DFT results

1. NiPd$_2$RuSi$_4$ (space group Pm), +2.4% uniaxial strain along [100]: DFT-PBE theoretical band gap 0.00 eV
2. Sn$_3$PbCo$_3$Mn (space group R3): DFT (LDA) net magnetic moment 0.31 μB/atom
3. Ba2CaTi3O9 (space group P4/mmm): DFT-PBEsol volume 12.1 Å³/atom
4. AuBNBr (space group P3m1), on the lattice of AuBNCl: rev-vdW-DF2 mean distance to the nearest neighbour 1.779 Å, mean distance from the Br site to its 3 nearest neighbours 2.256 Å
5. ScCu2GaO4 (space group C2/m): SevenNet-0+D3(BJ) (machine-learned potential) bulk modulus 140 GPa
6. AlIn$_4$As$_5$ (space group Cm), -3% uniaxial strain along [010]: DFT-PBEsol volume 26.7 Å³/atom
7. rhombohedral CeGa$_2$O$_6$Pb (space group R32, no. 155), uniaxial strain ε = -1.5% along [0001]: DFT-PBE volume 12.0 Å³/atom
8. Mo$_4$W$_3$Al (space group P2): DFT (r2SCAN) shortest distance from W to its first shell of neighbours 2.687 Å, longest distance from W to its first shell of neighbours 2.760 Å
9. SnZrTe$_4$, two-dimensional (2D) nanosheet: DFT (r2SCAN) work function 5.32 eV
10. B2 thorium monoarsenide: PET-OMat-S (machine-learned potential) formation energy -1.09 eV/atom
11. Ti$_3$SrBa$_2$O$_9$ (space group Cm), +2.25% biaxial strain in the (001) plane: rigid-ion Morse (force field) (remark: doubtful) volume 12.8 Å³/atom
12. PbSnSSe (space group P3m1): rev-vdW-DF2 volume 33.4 Å³/atom
13. Ga3Sb2As (space group P3m1), +0.75% biaxial strain in the (0001) plane: DFT-PBEsol strain normal to the (0001) plane -0.389 %
14. Sn$_2$Si$_3$Ge$_5$ (space group I$\bar{4}$m2), +1.5% biaxial strain in the (100) plane: DFT-PBEsol lattice constant c 29.25 Å, density 4.661 g/cm³, mean distance to the nearest neighbour 2.491 Å, shortest distance from Sn to its first shell of neighbours 2.606 Å, longest distance from Sn to its first shell of neighbours 2.622 Å, strain normal to the (100) plane -1.011 %
15. SnGe (space group P6$_3$mc): GFN1-xTB (tight binding) volume 28.3 Å³/atom
16. In3Al4P3As4 (space group R3m), at 3 GPa: DFT-PBEsol mean electron effective mass 0.35 m_e
17. ZnMnTe2 (space group Cm): WC (remark: doubtful: it includes the strain energy of another functional's geometry) formation energy -0.16 eV/atom
18. 4H-germanium, -3% biaxial strain in the (0001) plane: DFT-PBE (remark: without LO-TO splitting) highest zone-center phonon frequency 299 cm-1; vs expt.: unstrained Ge (diamond, Fd-3m): highest zone-centre phonon = 300.7 cm⁻¹ (single crystal, 298 K, Raman scattering)
19. AlScN$_2$ (space group P4/mmm), +1.6% biaxial strain in the (110) plane: DFT (LDA) volume 9.9 Å³/atom
20. scandium tantalate (space group P$\bar{4}$m2): DFT-PBE volume 10.8 Å³/atom
21. Rb2MnC2O6 (space group Fdd2): PBE+U lattice constant a 12.42 Å, lattice constant b 17.85 Å, lattice constant c 7.019 Å
22. Ga$_2$ZnNa$_6$ (space group C2/m), on the lattice of Na6ZnSn2: DFT-PBE density of states within about 0.2 eV of the Fermi level 0.546 states/eV per atom
23. rutile titania (space group P4$_2$/mnm), +5.4% shear strain between [110] and [001]: PET-OMAD-S+D3(BJ) (machine-learned potential) lowest optical phonon at the zone centre (negative if imaginary) -60.47 cm⁻¹
24. Li2CrSe2 (space group P-4m2): DFT-PBEsol density of states within about 0.2 eV of the Fermi level 0.412 states/eV per atom, spin polarisation near the Fermi level 100 %, largest spin moment on one atom 3.530 μB